Computed values

- orthorhombic ClIn2N in Pmn21: SevenNet-l3i5+D3(BJ) (machine-learned potential) (remark: doubtful: it relaxed to a cell whose proportions differ from the given one's by over 8%) formation energy per atom -0.15 eV/atom
- monoclinic O4RuV in P21/c, (010) face, 9.5-Å-thick slab: DFT-r2SCAN E_vac − E_F 5.56 eV